Simulation summary

An O atom (of a hydroxyl; neighbours Ga at 1.91 Å (which has 3 O), In at 2.31 Å (6 O), In at 2.44 Å (5 O); H at 1.016 Å; 1.02 Å from the defect) at interstitial H (charge -1; as a hydroxyl; nearest metals Ga at 2.3 Å, Ga at 2.6 Å, In at 2.9 Å, Ga at 2.9 Å and Zn at 3.0 Å) in melt-quenched amorphous InGaZnO4 (quench rate 270 K/ps) was studied in DFT (r2SCAN) (remark: not checked against measurements; a learned potential made the glass; metals trap two of the electrons, and in HSE06 such forms are almost never as stable as charge +1; includes a lasting rearrangement of the glass; without the cell's charged background, about 0.2 eV higher per unit of positive charge; with the core hole its sign may differ), where its O 1s XPS binding energy shift (initial-state approximation) referenced to the mean of all O sites in the defect-free film equals 0.58 eV and its initial-state oxygen 1s core-electron binding energy minus that of the same atom without the defect equals 0.19 eV.